Calculated properties

Crystal; Symmetry; System; Functional; Remark; E_form [eV atom⁻¹]
ScPd6Ge2; P-62m; -; HSE06; -; -0.8
Cd4HgS2Se3; R3m; -; BLYP; doubtful: it includes the strain energy of another functional's geometry; -0.6
rhombohedral TiSe2; R-3m; nanosheet, 1-layer slab; LDA; doubtful: it includes the strain energy of another functional's geometry; -1.1
orthorhombic Ba3LaO4; Pmn2_1; -; r2SCAN; -; -2.8
Hf2CoSn; P21/m; -; r2SCAN; -; -0.3
ScBr2I; C2/m; sheet, 1 layer; r²SCAN+D3(BJ); -; -2.0
orthorhombic W2B2C; Imm2; -; PET-MAD-S 1.6 (machine-learned potential); -; 0.3
HfNi2Ru4Zn; Amm2; -; HSE06; -; 0.0
monoclinic Mo4Rh8Co3Ni; Cm; -; PBEsol; -; -0.2
Zr6NO2; Pnnm; -; LDA; doubtful: it includes the strain energy of another functional's geometry; -2.0
Ba2CuAuAs2; C2/m; -; PBEsol; -; -0.8
monoclinic Ba2CaGa2P4; C2/m; -; r2SCAN; -; -1.0
tetragonal Ta3NbMn2Ru6; I4mm; -; MACE-MPA-0 (machine-learned potential); -; -0.3
In8AsP2Sb5; Cm; -; PBEsol; -; -0.1
monoclinic Ca4Mg2As2BiSb; Cm; -; HSE06; -; -1.1
trigonal Cs3Bi2Cl9; P321; -; r2SCAN; doubtful: it includes the strain energy of another functional's geometry; -1.7
Y2Ni2Sn; P4/mbm; -; MS-B86bl; doubtful: it includes the strain energy of another functional's geometry; -0.6
SnSi; Cm; -; r2SCAN; -; 0.1
orthorhombic LaVO3; Pnma; -; r2SCAN; not the ground state; -3.3
tetragonal SrZrPt2; P4/mmm; -; rMS-RPBEl; doubtful: it includes the strain energy of another functional's geometry; -0.9
monoclinic LiPrO2; P2_1/c; -; PBEsol; -; -2.8
monoclinic Ca5Pt2; C2/c; -; r2SCAN; -; -0.7
monoclinic BaAuSbSe3; P2_1/m; -; rev-vdW-DF2; doubtful: it includes the strain energy of another functional's geometry; -0.8
MgZn2-type ScTc2; -; -; LDA; doubtful: it includes the strain energy of another functional's geometry; -0.3